Computed values

According to r²SCAN+rVV10, PbCe4S8 [C2/m] has a net spin moment of 0.00 Bohr magnetons per atom.

According to r2SCAN, RuZn3 [I4/mmm] has a Fermi-level density of states of 0.20 per eV per atom.

At the r2SCAN level, CaGeO<sub>2</sub>(OH)<sub>2</sub> [Cc, #9] shows an average Bader charge of Ca of 1.66 e, an average Bader charge of Ge of 2.43 e, an average Bader charge of O of -1.34 e and an average Bader charge of H of 0.63 e.

At the r2SCAN level, Pt<sub>3</sub>AgP [C2/m, #12] shows an Ag-site V<sub>zz</sub> of 5.15 ×10²¹ V/m², an electric field gradient asymmetry η at the silver nucleus of 0.96, a P-site V<sub>zz</sub> of -2.58 ×10²¹ V/m² and an electric field gradient asymmetry η at the phosphorus nucleus of 0.27.

At the r2SCAN level, TiTaCrRu [P4mm] shows a real part of the dielectric function at 633 nm of 16 and an imaginary part of the dielectric function at 633 nm of 24.

According to r2SCAN, YGaSn [I41md] has a formation energy per atom of -0.52 eV/atom.

According to r2SCAN, Ca4Ag2ZnIn [R-3m] has a worst-axis resistivity scaling figure of merit ρ<sub>0</sub> × λ of 17.9 ×10⁻¹⁶ Ω m².

According to r2SCAN, YIr<sub>4</sub>B<sub>4</sub> [P4<sub>2</sub>/n, #86] has an Y 4d partial density of states at the Fermi level per eV per Y atom of 0.27, an Ir 5d partial density of states at the Fermi level per eV per Ir atom of 0.34 and a B 2p partial density of states at the Fermi level per eV per B atom of 0.090.

According to r2SCAN, MgAl<sub>6</sub>O<sub>10</sub> [Cm, #8] has a K/μ of 1.84, a speed of longitudinal sound waves of 9.92 km/s, a S-wave velocity V<sub>S</sub> of 5.57 km/s, an average sound velocity of 6.19 km/s, a θ<sub>Debye</sub> of 876 K and a glass limit of κ<sub>lat</sub> of 2.6 W/mK.

At the r²SCAN+U level, Ba<sub>3</sub>YFe<sub>2</sub>O<sub>8</sub> [P-3m1, #164] shows an average volume per atom of 16.5 Å³ per atom.

At the r2SCAN level, Sc<sub>4</sub>TiCu<sub>5</sub> [P4/mmm, #123] shows a μ<sub>0M</sub> of 0.085 T and a spin polarisation P(E<sub>F</sub>) of 7 %.

According to r²SCAN+rVV10, C4H14F4N2Si [P21/c] has a formation energy per atom of -0.92 eV/atom.

According to r²SCAN+U, BaTi<sub>8</sub>O<sub>16</sub> [C2/c, #15] has an electron effective mass m* of 8.00 m0.

At the r2SCAN level, Fe<sub>2</sub>Rh<sub>3</sub>Pd [P4/mmm, #123] shows an ε<sub>2</sub>^inter(3 eV) of 20 and an ε<sub>2</sub>^inter(5 eV) of 6.1.

At the r²SCAN+rVV10 level, antimony-121 Mössbauer spectra of K<sub>4</sub>Au<sub>2</sub>BiSb [Amm2, #38] shows a Sb isomer shift δ (vs. InSb) of 0.97 mm/s, a quadrupolar coupling constant at the Sb nucleus of 6.55 mm/s, a Sb-site V<sub>zz</sub> of -15.0 ×10²¹ V/m² and an electric field gradient asymmetry η at the antimony nucleus of 0.14.

At the r2SCAN level, CuAg<sub>2</sub>Al<sub>6</sub> [Immm, #71] shows an interband ε<sub>2</sub> averaged over 800–2500 nm of 15.